{"formula": "an extra In atom in amorphous Si2N2O", "case": "charge +2, Fermi level at mid-gap, mean over cells' lowest sites", "xc": "DD-PBE0 on r²SCAN geometries", "remark": "not checked against measurements; a learned potential made the glass; the guest binds to a flaw of the glass in some cells", "solution energy (against a free In atom) [eV]": 0.71}
{"formula": "tetragonal Al3 Ti1", "sg": "I4/mmm, tetragonal", "case": "W incorporated on the Ti sublattice (WTi), rich limits set by the pure elements or spontaneous vacancies, ignoring other compounds", "xc": "optB86b-vdW on r²SCAN geometries", "remark": "not checked against measurements", "solution energy (Ti-rich, W from bulk W) [eV]": 0.73, "solution energy (Al-rich, W from bulk W) [eV]": -0.88}
{"formula": "W", "sg": "Pm-3n", "case": "F trapped at a vacancy, the lowest of the inequivalent W sites, F next to 3 W, including the vacancy's formation, F taken from HF with release of H2", "xc": "r²SCAN+rVV10 on rescaled r²SCAN geometries", "remark": "not checked against measurements", "solution energy (without zero-point energy) [eV]": 5.27, "solution energy (with zero-point energy from r2SCAN) [eV]": 5.21}
{"formula": "tetragonal Al1 Ti1", "sg": "P4/mmm, tetragonal", "case": "F bound to the Ti vacancy, F next to 4 Ti, one Al atom moved from its own site to a site of Ti, including the vacancy's formation, F taken from HF with release of H2, removed Ti referred to the pure element", "xc": "PBEsol on rescaled r²SCAN geometries", "remark": "not checked against measurements; run without spin, though r2SCAN would give the crystal moments", "solution energy (without zero-point energy) [eV]": 1.73, "solution energy (with zero-point energy from r2SCAN) [eV]": 1.67}
{"formula": "Al3Sc", "sg": "Pm-3m", "case": "F trapped at a vacancy of Sc, F next to 3 Al, including the vacancy's formation, F taken from F2 gas, removed Sc referred to the pure element", "xc": "r2SCAN", "remark": "not checked against measurements", "solution energy (without zero-point energy) [eV]": -0.54, "solution energy (with zero-point energy) [eV]": -0.52}
{"formula": "glassy Si4O5N2", "case": "one HF molecule, at one cell's lowest site, centred 2.52 Å from the nearest atom of the undisturbed glass, closest contact H to O 1.62 Å", "xc": "r²SCAN+rVV10", "remark": "not checked against measurements; a learned potential made the glass; for the intact gas, which may also react with the glass", "solution energy (from the free gas, negative if bound) [eV]": -0.67, "zero-point correction to the solution energy [eV]": 0.08}
{"formula": "Sn dissolved interstitially in low-k organosilicate glass (SiCOH) with two CH3 groups for every three Si", "case": "charge 0, mean over cells' lowest sites", "xc": "r²SCAN+rVV10 on r²SCAN geometries", "remark": "not checked against measurements; the glass is a bond-switching model", "solution energy (against bulk Sn) [eV]": 2.11, "solution energy (against a free Sn atom) [eV]": -1.28}
{"formula": "porous carbon-doped oxide (SiCOH) with a methyl-to-silicon ratio of 2:3 (Si27C18O45H54 supercell)", "case": "one Ar atom, at one cell's lowest site, centred 2.91 Å from the nearest atom of the undisturbed glass, closest contact Ar to H 3.00 Å", "xc": "r²SCAN+rVV10", "remark": "not checked against measurements; the glass is a bond-switching model", "solution energy (from the free gas, negative if bound) [eV]": -0.20, "zero-point correction to the solution energy [eV]": 0.01}
{"formula": "fluorosilicate glass (SiOF) with 7% F (modelled as Si36F8O68)", "case": "one H2 molecule, at one cell's lowest site, centred 2.77 Å from the nearest atom of the undisturbed glass, closest contact H to F 2.61 Å", "xc": "r²SCAN+rVV10", "remark": "not checked against measurements; the glass is a bond-switching model", "solution energy (from the free gas, negative if bound) [eV]": -0.12, "zero-point correction to the solution energy [eV]": 0.07}
{"formula": "Cu atom dissolved interstitially in amorphous Sc2O3", "case": "charge +1, Fermi level at mid-gap, mean over cells' lowest sites", "xc": "r²SCAN+rVV10 on r²SCAN geometries", "remark": "not checked against measurements; a learned potential made the glass", "solution energy (against bulk Cu) [eV]": 0.77, "solution energy (against a free Cu atom) [eV]": -3.37}
{"formula": "Bi atom dissolved interstitially in amorphous Si3N4", "case": "charge +3, Fermi level at mid-gap, mean over cells' lowest sites", "xc": "PBEsol on r²SCAN geometries", "remark": "not checked against measurements; a learned potential made the glass; the guest binds to a flaw of the glass in some cells", "solution energy (against bulk Bi) [eV]": 4.36, "solution energy (against a free Bi atom) [eV]": 1.46}
{"formula": "an extra Co atom in hydrogenated amorphous silicon nitride (SiN:H) with 20% H", "case": "charge 0, mean over cells' lowest sites", "xc": "r²SCAN+rVV10 on r²SCAN geometries", "remark": "not checked against measurements; the glass is a bond-switching model; the glass settled further in some cells", "solution energy (against bulk Co) [eV]": 1.62, "solution energy (against a free Co atom) [eV]": -3.27}
{"formula": "Ir atom dissolved interstitially in amorphous W2N", "case": "relaxed from the largest voids, mean over sites", "xc": "r2SCAN", "remark": "not checked against measurements; a learned potential made the glass; the glass settled further at some sites", "solution energy (against bulk Ir) [eV]": 0.21}
{"formula": "Al atom dissolved interstitially in amorphous LaAlO3", "case": "charge +3, Fermi level at mid-gap, mean over cells' lowest sites", "xc": "r2SCAN", "remark": "not checked against measurements; a learned potential made the glass", "solution energy (against bulk Al) [eV]": -3.27, "solution energy (against a free Al atom) [eV]": -6.85}
{"formula": "Ge atom dissolved interstitially in amorphous W2N", "case": "relaxed from the largest voids, mean over sites", "xc": "PBEsol on r²SCAN geometries", "remark": "not checked against measurements; a learned potential made the glass; the glass settled further at some sites", "solution energy (against bulk Ge) [eV]": 0.27}
{"formula": "Ti₂N", "sg": "P4₂/mnm, no. 136", "case": "gold substitutional on nitrogen, rich limits set by the pure elements or spontaneous vacancies, ignoring other compounds", "xc": "r2SCAN", "remark": "not checked against measurements", "solution energy (Ti-rich, Au from bulk Au) [eV]": 3.81, "solution energy (N-rich, Au from bulk Au) [eV]": 8.21}
{"formula": "cubic Al1 Ru1", "sg": "Pm-3m, cubic", "case": "O bound to the Ru vacancy, O next to 2 Al and 3 Ru, including the vacancy's formation, O taken from O2 gas, removed Ru referred to the pure element", "xc": "r²SCAN+rVV10 on rescaled r²SCAN geometries", "remark": "not checked against measurements", "solution energy (without zero-point energy) [eV]": -0.16, "solution energy (with zero-point energy from r2SCAN) [eV]": -0.12}
{"formula": "glassy HfSiO4", "case": "one He atom, at one cell's lowest site, centred 3.15 Å from the nearest atom of the undisturbed glass, closest contact He to O 3.15 Å", "xc": "PBE0-D3(BJ) on r²SCAN+rVV10 geometries", "remark": "not checked against measurements; a learned potential made the glass", "solution energy (from the free gas, negative if bound) [eV]": -0.06}
{"formula": "TiC", "sg": "Fm3̄m, no. 225", "case": "manganese substitutional on carbon, rich limits set by the pure elements or spontaneous vacancies, ignoring other compounds", "xc": "r2SCAN", "remark": "not checked against measurements", "solution energy (Ti-rich, Mn from bulk Mn) [eV]": 4.68, "solution energy (C-rich, Mn from bulk Mn) [eV]": 5.48}
{"formula": "glassy phosphosilicate network of composition Si32P4O74 with 0.125 P atoms per Si", "case": "one HCl molecule, at one cell's lowest site, centred 3.03 Å from the nearest atom of the undisturbed glass, closest contact H to O 1.78 Å", "xc": "PBE0-D3(BJ) on r²SCAN+rVV10 geometries", "remark": "not checked against measurements; the glass is a bond-switching model; for the intact gas, which may also react with the glass", "solution energy (from the free gas, negative if bound) [eV]": -0.45}
{"formula": "hexagonal Si3 Ti5", "sg": "P63/mcm, hexagonal", "case": "Li interstitial defect (Li_{i})", "xc": "optB86b-vdW on r²SCAN geometries", "remark": "not checked against measurements", "solution energy (against bulk Li) [eV]": 1.84}
{"formula": "BPSG oxide with atomic ratios B/Si = 3/14 and P/Si = 2/14 (simulation cell Si28B6P4O75)", "case": "one CH4 molecule, at one cell's lowest site, centred 2.91 Å from the nearest atom of the undisturbed glass, closest contact H to O 2.40 Å", "xc": "r²SCAN on r²SCAN+rVV10 geometries", "remark": "not checked against measurements; the glass is a bond-switching model", "solution energy (from the free gas, negative if bound) [eV]": -0.04}
{"formula": "TaN", "sg": "P-6m2", "case": "Ni on N's site, rich limits set by the pure elements or spontaneous vacancies, ignoring other compounds", "xc": "r2SCAN", "remark": "not checked against measurements; may not be converged with the cell's size", "solution energy (Ta-rich, Ni from bulk Ni) [eV]": 5.47, "solution energy (N-rich, Ni from bulk Ni) [eV]": 8.13}
{"formula": "cubic Co1 Si2", "sg": "Fm-3m, cubic", "case": "Ta incorporated on the Si sublattice (TaSi), rich limits set by the pure elements or spontaneous vacancies, ignoring other compounds", "xc": "RPBE on r²SCAN geometries", "remark": "not checked against measurements", "solution energy (Co-rich, Ta from bulk Ta) [eV]": -0.15, "solution energy (Si-rich, Ta from bulk Ta) [eV]": 0.47}